Calculated properties

According to harmonic transition-state theory on RPBE//rev-vdW-DF2, scission of surface-bound SiClN(CH₃)₂ into surface-bound N(CH₃)₂ and SiCl on the Ni/Si termination of NiSi(111) (remark: the surface itself rearranges; the saddle has no imaginary mode on a rigid slab; the barrier may be too low, as DFT didn't follow the whole path) has a base-10 logarithm of the forward reaction rate constant in s⁻¹ at 200 °C of 10.2, a base-10 logarithm of the forward reaction rate constant in s⁻¹ at 300 °C of 10.7 and a base-10 logarithm of the forward reaction rate constant in s⁻¹ at 400 °C of 11.0. According to harmonic transition-state theory on rev-vdW-DF2, the reaction AlH3(N(CH3)3)* → AlH2(N(CH3)3)* + H* on Al/Ni-terminated NiAl(110) precovered with 1.8 (Cp) per nm² (slab area 1.64 × 10⁻¹⁴ cm² per cell) (remark: this method missed its lab check on clean surfaces' barriers; may be too fast, as any rise to the separated fragments isn't counted) has a base-10 logarithm of the forward reaction rate constant in s⁻¹ at 200 °C of 11.5, a base-10 logarithm of the forward reaction rate constant in s⁻¹ at 300 °C of 11.8, a base-10 logarithm of the forward reaction rate constant in s⁻¹ at 400 °C of 12.0 and a base-10 logarithm of the reaction probability per incident gas molecule at 300 °C, if not blocked by the layer of 0.0. At the harmonic transition-state theory on rev-vdW-DF2 level, the loss of one H atom from adsorbed SiH₄ to the Mo(110) surface, leaving SiH₃* and H*, at a chlorine precoverage of 8.9 atoms per nm² (slab area 1.12 × 10⁻¹⁴ cm² per cell) (remark: this method missed its lab check on clean surfaces' barriers; an adsorbed state may be short-lived; it may split as it lands; the layer rearranges into a higher form than its reference, and a lower one may exist; the barrier may be far too high, as the top wasn't joined to the reactant; getting through the layer probably has a higher barrier; no saddle, as the path falls straight to the products) shows a base-10 logarithm of the forward reaction rate constant in s⁻¹ at 200 °C of 6.6, a base-10 logarithm of the forward reaction rate constant in s⁻¹ at 300 °C of 7.2 and a base-10 logarithm of the forward reaction rate constant in s⁻¹ at 400 °C of 7.6. At the harmonic transition-state theory on optB88-vdW//rev-vdW-DF2 level, the reaction Ru(PhEt)(chd)* → Ru(chd)* + PhEt* on Ru(0001) precovered with 1.3 PhEt per nm² (1.59 nm² cell, PhEt: ethylbenzene, chd: 1,3-cyclohexadiene) (remark: the same calculation in rev-vdW-DF2 missed its lab check on clean surfaces' barriers; the saddle is mainly another motion than the bond's breaking; may be too fast, as any rise to the separated fragments isn't counted) shows a base-10 logarithm of the forward reaction rate constant in s⁻¹ at 200 °C of 2.5, a base-10 logarithm of the forward reaction rate constant in s⁻¹ at 300 °C of 4.4 and a base-10 logarithm of the forward reaction rate constant in s⁻¹ at 400 °C of 5.8. According to harmonic transition-state theory on rev-vdW-DF2, the decomposition of the BO adsorbate to B and O adatoms on aluminum-terminated theta-CuAl₂(001) (remark: this method missed its lab check on barriers) has a base-10 logarithm of the forward reaction rate constant in s⁻¹ at 200 °C of 5.3, a base-10 logarithm of the forward reaction rate constant in s⁻¹ at 300 °C of 6.6, a base-10 logarithm of the forward reaction rate constant in s⁻¹ at 400 °C of 7.4 and a log10(k_rev/s⁻¹) at 300 °C, per site at unit coverages of 0.5. According to harmonic transition-state theory on RPBE//rev-vdW-DF2, SiBr₂(CH₃)₂* dissociation to SiBr(CH₃)₂* + Br* at the (110) surface of tungsten (remark: the barrier may be too low, as DFT didn't follow the whole path; the reactant is unbound in this method, so this means little) has a base-10 logarithm of the forward reaction rate constant in s⁻¹ at 200 °C of 7.9, a base-10 logarithm of the forward reaction rate constant in s⁻¹ at 300 °C of 8.7 and a base-10 logarithm of the forward reaction rate constant in s⁻¹ at 400 °C of 9.3. At the harmonic transition-state theory on rev-vdW-DF2 level, the TaCl₅* + AlCl₂* → TaCl₄* + AlCl₃* step on the (110) surface of Al₃Ta with Al termination (remark: this method missed its lab check on barriers) shows a base-10 logarithm of the per-site forward rate constant in s⁻¹ at 200 °C and unit coverages of 11.0, a base-10 logarithm of the per-site forward rate constant in s⁻¹ at 300 °C and unit coverages of 11.2 and a base-10 logarithm of the per-site forward rate constant in s⁻¹ at 400 °C and unit coverages of 11.3. According to harmonic transition-state theory on optB88-vdW//rev-vdW-DF2, CH₃N(C)CH* → CH₃NCH* + C* on Rh(111) (remark: the same calculation in rev-vdW-DF2 missed its lab check on barriers) has a base-10 logarithm of the forward reaction rate constant in s⁻¹ at 200 °C of 4.8, a base-10 logarithm of the forward reaction rate constant in s⁻¹ at 300 °C of 6.2, a base-10 logarithm of the forward reaction rate constant in s⁻¹ at 400 °C of 7.2 and a log10(k_rev/s⁻¹) at 300 °C, per site at unit coverages of 2.2. According to harmonic transition-state theory on r2SCAN+rVV10//rev-vdW-DF2, the elementary step AlH₂(N(CH₃)₃)* → AlH₂* + N(CH₃)₃* over the Al/Co-terminated CoAl(110) slab (remark: the same calculation in rev-vdW-DF2 missed its lab check on barriers; the slab's lower magnetic state isn't used) has a base-10 logarithm of the forward reaction rate constant in s⁻¹ at 200 °C of 3.0, a base-10 logarithm of the forward reaction rate constant in s⁻¹ at 300 °C of 4.8, a base-10 logarithm of the forward reaction rate constant in s⁻¹ at 400 °C of 6.1 and a log10(k_rev/s⁻¹) at 300 °C, per site at unit coverages of 9.2. According to harmonic transition-state theory on rev-vdW-DF2, CH₃CHCH₂* dissociation to CH₂CHCH₂* + H* at the (211) surface of iridium (remark: this method missed its lab check on barriers) has a base-10 logarithm of the forward reaction rate constant in s⁻¹ at 200 °C of 11.8, a base-10 logarithm of the forward reaction rate constant in s⁻¹ at 300 °C of 12.0, a base-10 logarithm of the forward reaction rate constant in s⁻¹ at 400 °C of 12.1, a log10(k_rev/s⁻¹) at 300 °C, per site at unit coverages of 4.4 and a log10 of the reactive uptake coefficient per gas-surface collision at T = 300 °C of 0.0. According to harmonic transition-state theory on r2SCAN+rVV10//rev-vdW-DF2, the decomposition of SiH₂F₂* into SiH₂F* and F* over Si/Ti-terminated TiSi₂(131) in the C54 phase (lattice constants ordered a < b < c) (remark: the same calculation in rev-vdW-DF2 missed its lab check on barriers) has a base-10 logarithm of the forward reaction rate constant in s⁻¹ at 200 °C of 10.4, a base-10 logarithm of the forward reaction rate constant in s⁻¹ at 300 °C of 10.8, a base-10 logarithm of the forward reaction rate constant in s⁻¹ at 400 °C of 11.1, a log10(k_rev/s⁻¹) at 300 °C, per site at unit coverages of 1.8 and a log10 of the reactive uptake coefficient per gas-surface collision at T = 300 °C of 0.0. At the harmonic transition-state theory on optB88-vdW//rev-vdW-DF2 level, the reaction W(N(CH3)2)2* → W(CH3NCH2)(N(CH3)2)* + H* on Si-terminated tetragonal WSi2(112) (remark: the same calculation in rev-vdW-DF2 missed its lab check on barriers) shows a base-10 logarithm of the forward reaction rate constant in s⁻¹ at 200 °C of 5.8, a base-10 logarithm of the forward reaction rate constant in s⁻¹ at 300 °C of 7.2, a base-10 logarithm of the forward reaction rate constant in s⁻¹ at 400 °C of 8.1 and a log10(k_rev/s⁻¹) at 300 °C, per site at unit coverages of 3.1.